Calculated properties

With r²SCAN+U, we obtain for rhombohedral SrMnF6 in R-3 a hull distance of 30 meV per atom and a D_calc of 3.67 g/cm³. In the lab, SrMnF6 (BaGeF6 type, R-3m) shows a density of 4.43 g/cm³ (powder, X-ray density).
With HSE06 hybrid DFT, we obtain for MgMnV4O12 in C2 a calculated minimum direct energy gap of 3.00 eV.
With r2SCAN meta-GGA, we obtain for orthorhombic Cr2CoB2 in Immm an ω_p of 2.52 eV, a Fermi velocity v_F (rms) of 1.59 ×10⁵ m/s, a product of resistivity and mean free path of 12.9 ×10⁻¹⁶ Ω m², a smallest principal plasma frequency of 2.02 eV, an ω_p,max of 2.76 eV and a resistivity × MFP along the best axis of 10.9 ×10⁻¹⁶ Ω m².
With r2SCAN meta-GGA, we obtain for Ti4TaGe3 in I4/mcm a L* value of 74, an a* of 0.00, a b* (CIELAB color) of -1 and a CIELAB chroma of 1.